[DFT (LDA)] Al2 Fe1 (space group No. 123), Fe-site Ru, 1 out of 8: density of states within about 0.4 eV of the Fermi level = 0.604 states/eV per atom, spin polarisation near the Fermi level = -29.22 %, net spin moment of the cell = 4.396 μB, largest spin moment on one atom = 1.041 μB